Simulation summary

When Cr3N in P-6m2 is calculated with PBEsol, the volume is 10 Å³ per atom.
We ran r2SCAN on monoclinic Ca3 O4 V1 in P2/c and found that its volume is 13 Å³ per atom.
When BeAg2SnS4 in I-4 is calculated with r2SCAN, the volume is 21 Å³ per atom.
When tetragonal Ag2 Mg1 Se4 Si1 in I-42m is calculated with PBEsol, the volume is 25 Å³ per atom.